{"compound": "formation of 2 SiH3* from Si2H6* on Ru(0001) with acac preadsorbed at an areal density of 2.5 nm⁻²", "system": "1.59 nm² cell, acac: acetylacetonate", "method": "optB88-vdW//rev-vdW-DF2", "remark": "the same calculation in rev-vdW-DF2 missed its lab check on clean surfaces' barriers", "Ea of the reverse step, with the products adsorbed apart as the reference [eV]": 0.77}